{"formula": "two-atom system of uncharged Li and Hf in free space", "case": "sign convention: + for a positive Hf end, state: lowest found", "xc": "scalar-relativistic r2SCAN", "μ(R = 0.9 Å) [D]": 2.12, "μ(R = 1 Å) [D]": 1.94, "μ(R = 1.1 Å) [D]": 1.64, "μ(R = 1.2 Å) [D]": 1.25, "μ(R = 1.3 Å) [D]": 0.83, "μ(R = 1.4 Å) [D]": 0.41}
{"formula": "SiI3N(C(CH3)(NCH3))(CH3) adsorbate on the Ni-terminated δ-Ni2Si(100) slab (bulk lattice constants b < a < c)", "xc": "detailed balance with unit sticking on rev-vdW-DF2", "remark": "this method missed its lab check on binding energies; a lower, chelated state may have been missed; some starts fell apart, so it may be short-lived", "log10 of the desorption rate constant in s⁻¹ at 200 °C": -0.3, "log10 of the desorption rate constant in s⁻¹ at 300 °C": 3.3, "log10 of the desorption rate constant in s⁻¹ at 400 °C": 5.8}
{"formula": "bare W(110) surface", "case": "reaction MoCl5 → MoCl5* (between the inhibitors) at a full inhibitor layer of butylamine (bound by BuNH2 → C4H10N* + ½ H2; 6.1 per nm²), less one molecule per cell,, 1.48 nm² supercell", "xc": "optB88-vdW//r2SCAN+rVV10", "remark": "not checked against measurements", "final-state energy with products adsorbed, relative to reactants at infinite separation [eV]": -2.40}
{"formula": "InGaZnO4", "sg": "P2/m", "case": "F on O's site next to N on O's site, Ga and Zn ordered in rows, charge +1, spin 1/2, on the O site with 2 Ga and 2 Zn at a mean 2.03 Å and the O site with 3 In and 1 Zn at a mean 2.12 Å, about Cs symmetry, nucleus: Zn with 3 O at 1.94 to 2.15 Å, 1 N at 1.95 Å and 1 F at 2.20 Å, 1.95 Å from the atom with the most spin", "xc": "HSE06", "remark": "the isotropic part lacks core polarization", "smallest-magnitude principal value of the ⁶⁷Zn hyperfine tensor [MHz]": -25.5, "middle ⁶⁷Zn A-tensor principal value (ordered by magnitude) [MHz]": -27.3, "largest-magnitude principal value of the ⁶⁷Zn hyperfine tensor [MHz]": -30.7}
{"formula": "gaseous TiCl(NH2)", "case": "name: amidochlorotitanium", "xc": "CCSD(T)//ωB97X-D3(BJ)", "remark": "not checked against measurements", "vertical ionization potential [eV]": 7.39, "adiabatic IP [eV]": 7.17}
{"formula": "amorphous In-Ga-Zn oxide (In:Ga:Zn = 1:3:2)", "case": "O atom (bonded to 2 In and 2 Zn; to 2 In and 1 Zn without the defect; 3.82 Å from the defect) at interstitial H (charge -1; as a hydroxyl; nearest metals Ga at 2.4 Å, Ga at 2.5 Å, Zn at 2.6 Å, Zn at 2.7 Å and In at 2.8 Å)", "xc": "r2SCAN", "remark": "such values missed their lab check; a learned potential made the glass; metals trap two of the electrons, and in HSE06 such forms are almost never as stable as charge +1", "¹⁷O quadrupolar coupling constant C_Q [MHz]": 3.82, "EFG asymmetry parameter η": 0.61}
{"formula": "aqueous species LaF4(H2O)3⁻", "case": "distorted pentagonal bipyramidal, singlet", "xc": "ωB97M-V/SMD//B3LYP-D4 with no outer waters", "HOMO energy [eV]": -11.437, "ε_LUMO (orbital may be diffuse) [eV]": 0.513, "continuum solvation energy [kJ mol⁻¹]": -324.0, "total dipole moment (COM origin) [D]": 4.35}
{"formula": "Σ27 (552)[1-10] symmetric tilt grain boundary in bcc Ta", "xc": "r2SCAN", "remark": "not checked against measurements", "single-crystal cleavage work parallel to the boundary planes [J/m²]": 5.66}
{"formula": "fluorinated (10-10)-oriented wurtzite ZnO, fluorine areal density 11.9×10¹⁴ cm⁻²", "case": "ligand transfer F* + NbCl5 → Cl* + NbFCl4, which hands Cl to a top Zn atom (originally bonded to 4 F and 1 O), 1.34 nm² surface cell", "xc": "ωB97M-V//r2SCAN+rVV10", "remark": "not checked against measurements; the surface is metastable, as it has a lower form", "E_rxn, isolated reactants to isolated products [eV]": -0.81, "reaction energy from the separated reactants to the adsorbed products, before desorption [eV]": -1.98, "desorption energy of the product molecule [eV]": 1.17}
{"formula": "amorphous oxide with a metal composition of In:Ga:Zn = 4:1:1", "case": "O atom (bonded to 3 In and 1 Ga at 1.84 to 2.48 Å), melt-quench model no. 3, without defects", "xc": "HSE06 on r2SCAN geometries", "remark": "such values missed their lab check; a learned potential made the glass; the sign means little, as η is near 1", "¹⁷O quadrupolar coupling constant C_Q [MHz]": 3.30}
{"formula": "Sn_4 adsorbed on the (2×2) O(hcp)/Ru(0001) surface at 0.25 ML O coverage", "case": "most stable three-dimensional or standing geometry", "xc": "r2SCAN+rVV10", "remark": "the slab's magnetism may be an artefact", "minimum intra-cluster Sn-Sn bond length [Å]": 2.93, "shortest adsorbate–Ru(surface) distance [Å]": 2.60, "Bader net charge on the supported cluster (positive = electron-deficient) [e]": 1.21, "cluster net spin magnetic moment from Hirshfeld analysis [μB]": 0.0, "cluster/support interaction energy with the isolated cluster kept at its adsorbed geometry (positive for attraction) [eV]": 8.62}
{"formula": "Ca7Tl3N2", "sg": "Cmmm", "case": "r2SCAN structure, axes c < a < b", "xc": "HSE06 + Boltzmann transport with a constant mean free path", "remark": "not checked against measurements", "transverse ordinary magnetoresistance Δρ/ρ0 (three-axis mean, B × mean free path = 100 T·nm) [%]": 3.0, "transverse ordinary magnetoresistance Δρ/ρ0 (three-axis mean, B × mean free path = 1000 T·nm) [%]": 51, "orbital contribution to the longitudinal magnetoresistance at Bλ = 100 T nm, averaged over x, y and z [%]": 0.71, "orbital contribution to the longitudinal magnetoresistance at Bλ = 1000 T nm, averaged over x, y and z [%]": 6.9}
{"formula": "amorphous Al2O3 with 7.2 OH per nm²", "case": "surface O atom (bonded to 2 H and Al; donating an H bond to O; 0.1 Å below the adsorbate-free surface's top heavy atom) beside reacted MeSO3H (split into CH3O3S (on Al) and H (on O)), coverage 0.90 per nm²", "xc": "HSE06 ΔSCF on r2SCAN+rVV10 geometries", "remark": "its lab check passed, but had no case like this; one small patch, and a learned potential made the glass; the surface is metastable, as it has a lower form; other products may be lower", "binding energy Eb of the oxygen 1s level with respect to the vacuum level of the surface without adsorbates (calibrated to one measured line) [eV]": 539.98, "XPS chemical shift of O 1s from the substrate component [eV]": 3.99}
{"formula": "monoclinic (P21/c) ZrO2 with Gd on 6.25% of the cation sites, Ce on 3.12% of the cation sites and compensating vacancies on 1.56% of the O sites", "case": "stress-free, one quasi-random Zr29Gd2CeO63 cell", "xc": "r2SCAN", "average clamped static dielectric constant": 20.9, "smallest eigenvalue of the static εr tensor at zero strain change": 17.6, "second-largest principal static permittivity at constant strain": 21.8, "maximum principal static dielectric constant, strain-clamped": 23.2}
{"formula": "amorphous SiO2 film surface with an areal OH density of 4.1/nm²", "case": "HfI4 adsorbed on a full inhibitor layer of butylphosphonic acid (bound by BuPO3H2 + OH* → PC4H10O3* + H2O; 3.4 per nm²), less one molecule per cell,, 1.45 nm² supercell", "xc": "r2SCAN+rVV10", "remark": "not checked against measurements; one patch of a glass that a learned potential made; the slab has a lower form", "adsorption energy for molecular (undissociated) adsorption, negative if favorable [eV]": -2.17}
{"formula": "substitutional Mo at the Ru site 4.3 Å below the Al-terminated RuAl(100) surface", "xc": "r2SCAN+rVV10 on rescaled rev-vdW-DF2 geometries", "remark": "the same calculation in rev-vdW-DF2 missed its lab check on pure metals", "Mo-for-Ru substitution energy vs. solid molybdenum and ruthenium [eV]": 1.12}